DFT results

Task: estimate the PET-OMat-S (machine-learned potential) result for a neutral Ga-on-In antisite (site 2 of 3) in In3Ga4AlSb8 in Pm (32-atom cell, from the pure elements).
Answer: defect formation energy -0.1 eV

Q: What does DFT-PBEsol give for a neutral vacancy on the Sr sublattice (V_Sr) in rhombohedral AgSrBa2 in R3m, #160 (supercell size: 28 atoms, reference: pure elements)?
A: The defect formation energy is 0.7 eV.